fluorinated (-111) surface of monoclinic HfO2 with 18.3 F atoms per nm², reaction Hf(hfac)* + F* + Hhfac(g) → Hf(hfac)2* + HF(g) at a top Hf atom (originally bonded to 6 F; already out on the surface, 6.3 Å from its lattice site), rebuilt surface, 1.31 nm² simulation cell
functional: RPBE//r2SCAN+rVV10
remark: not checked against measurements; crowded by its periodic images; the surface has many rebuilt forms, and lower ones may exist; the surface is metastable, as it has a lower form
reaction energy of the ligand's uptake: -0.13 eV

YF3(010) plus one YF3 unit, reaction Y* + F* + SiCl4(g) → YCl* + SiFCl3(g) at the added Y atom (originally bonded to 6 F), in-plane supercell area: 1.66 nm2
functional: RPBE//r2SCAN+rVV10
remark: not checked against measurements
reaction energy of the ligand's uptake: -0.31 eV

(10-14) facet of MgCl2, reaction Mg(PF3)* + PF3(g) → Mg(PF3)2* at a top Mg atom (originally bonded to 5 Cl), in-plane supercell area: 1.56 nm2
functional: RPBE//r2SCAN+rVV10
remark: not checked against measurements; a state may be metastable
reaction energy of the ligand's uptake: 0.69 eV

α-AlF3(01-12) with a single AlF3 ad-unit, reaction Al* + F* + NH3(g) → Al(NH2)* + HF(g) at the added Al atom (originally bonded to 5 F), in-plane supercell area: 1.92 nm2
functional: rev-vdW-DF2//r2SCAN+rVV10
remark: not checked against measurements
reaction energy of the ligand's uptake: 0.29 eV

β-ZrF4(100) carrying one extra ZrF4 formula unit, reaction ZrH2* + F* + SiH4(g) → ZrH3* + SiH3F(g) at the added Zr atom (originally bonded to 6 F), in-plane supercell area: 1.54 nm2
functional: rev-vdW-DF2//r2SCAN+rVV10
remark: not checked against measurements
reaction energy of the ligand's uptake: 0.82 eV

NiF2(110), reaction Ni* + PMe3(g) → Ni(PMe3)* at a top Ni atom (originally bonded to 5 F), 1.20 nm² cell
functional: HSE06-D3(BJ)//r2SCAN+rVV10
remark: not checked against measurements
reaction energy of the ligand's uptake: -2.07 eV

amorphous ZrF4, reaction Zr(OCH3)* + F* + CH3OH(g) → Zr(OCH3)2* + HF(g) at a top Zr atom (originally bonded to 6 F), in-plane supercell area: 1.39 nm2
functional: rev-vdW-DF2//r2SCAN+rVV10
remark: not checked against measurements; one site of one small amorphous model
reaction energy of the ligand's uptake: 0.17 eV

GaF3(01-12) at its sixfold site, reaction GaBr* + F* + HBr(g) → GaBr2* + HF(g) at a top Ga atom (originally bonded to 6 F), 2.01 nm² cell
functional: rev-vdW-DF2//r2SCAN+rVV10
remark: not checked against measurements; a state may be metastable
reaction energy of the ligand's uptake: -0.04 eV